When Co₀.₈₆P₀.₁₄ amorphous alloy is calculated with r²SCAN (remark: a learned potential made the glass), the density is 8.361 g/cm³, the mean coordination is 12.3, the mean bond length is 2.493 Å and the formation energy is -0.0357 eV/atom. When Co₀.₆₄Fe₀.₁B₀.₁₇C₀.₀₉ amorphous alloy is calculated with r²SCAN (remark: a learned potential made the glass), the density is 8.046 g/cm³, the mean coordination is 11.7, the mean bond length is 2.378 Å and the formation energy is 0.112 eV/atom. When a-Zn₀.₆₄Ge₀.₃In₀.₀₆O₁.₃₃ is calculated with r2SCAN+rVV10 (remark: a learned potential made the glass), the density is 5.428 g/cm³, the Young's modulus is 90.9 GPa, the mean coordination of the cations is 4.50, the mean bond length is 1.948 Å and the formation energy is -1.67 eV/atom. When amorphous Al56Y36Si8 oxide is calculated with a learned potential, the density is 3.797 g/cm³, the number density is 78.49 atoms/nm³ and the mean coordination of the cations is 5.109. We ran r2SCAN+rVV10 on a-Ge₀.₄₆Te₀.₅₄ (remark: a learned potential made the glass) and found that its density is 5.594 g/cm³, its Young's modulus is 28.9 GPa, its mean coordination is 2.96, its mean bond length is 2.740 Å and its formation energy is 0.0601 eV/atom. When a-Ge₀.₃₆Se₀.₁₄S₀.₅ is calculated with r2SCAN+rVV10 (remark: a learned potential made the glass), the density is 3.238 g/cm³, the Young's modulus is 21.4 GPa, the mean coordination is 2.69, the mean bond length is 2.274 Å and the formation energy is -0.267 eV/atom. When a-As₀.₁₈Te₀.₅₇Se₀.₁₃S₀.₁₂ is calculated with r2SCAN+rVV10 (remark: a learned potential made the glass), the density is 5.119 g/cm³, the Young's modulus is 19.6 GPa, the mean coordination is 2.31, the mean bond length is 2.629 Å and the formation energy is 0.0672 eV/atom. We ran r²SCAN on Co₀.₆₄Fe₀.₁₅Y₀.₀₆P₀.₁₅ amorphous alloy (remark: a learned potential made the glass) and found that its density is 7.644 g/cm³, its mean coordination is 12.2, its mean bond length is 2.576 Å and its formation energy is -0.168 eV/atom. When amorphous Ge50Sn14Sb5S31 is calculated with r2SCAN+rVV10 (remark: a learned potential made the glass), the density is 4.718 g/cm³, the Young's modulus is 51.0 GPa, the mean coordination is 3.34, the mean bond length is 2.518 Å and the formation energy is -0.0838 eV/atom. When Co₀.₆₅Zr₀.₁₅Fe₀.₁₄B₀.₀₆ amorphous alloy is calculated with r²SCAN (remark: a learned potential made the glass), the density is 8.097 g/cm³, the mean coordination is 12.2, the mean bond length is 2.592 Å and the formation energy is -0.0232 eV/atom. We ran r2SCAN+rVV10 on a-Ge₀.₄₄Sb₀.₂Te₀.₃Se₀.₀₆ (remark: a learned potential made the glass) and found that its density is 5.526 g/cm³, its Young's modulus is 32.4 GPa, its mean coordination is 3.15, its mean bond length is 2.662 Å and its formation energy is 0.0747 eV/atom. We ran r2SCAN+rVV10 on amorphous silicon aluminum yttrium oxynitride (Al/(Si+Al+Y) = 0.25, Y/(Si+Al+Y) = 0.24, N/(N+O) = 0.08) (remark: a learned potential made the glass) and found that its density is 3.373 g/cm³, its Young's modulus is 103 GPa, its mean coordination of the cations is 4.72, its mean bond length is 1.912 Å and its formation energy is -3.07 eV/atom. We ran r2SCAN+rVV10 on amorphous Si21Ge12Te38Se29 (remark: a learned potential made the glass) and found that its density is 4.262 g/cm³, its Young's modulus is 15.6 GPa, its mean coordination is 2.66, its mean bond length is 2.468 Å and its formation energy is -0.144 eV/atom. When amorphous Al40.5Y36Si18.5Ti5 oxide is calculated with a learned potential, the density is 3.767 g/cm³, the number density is 77.74 atoms/nm³ and the mean coordination of the cations is 5.167. When a-Zn₀.₆₇Ge₀.₂₈Al₀.₀₅O₁.₃₁ is calculated with r2SCAN+rVV10 (remark: a learned potential made the glass), the density is 5.034 g/cm³, the Young's modulus is 92.5 GPa, the mean coordination of the cations is 4.36, the mean bond length is 1.923 Å and the formation energy is -1.73 eV/atom. When Co₀.₇₁Al₀.₀₇Zr₀.₀₇B₀.₁₅ amorphous alloy is calculated with r²SCAN (remark: a learned potential made the glass), the density is 7.815 g/cm³, the mean coordination is 12.1, the mean bond length is 2.495 Å and the formation energy is -0.0627 eV/atom.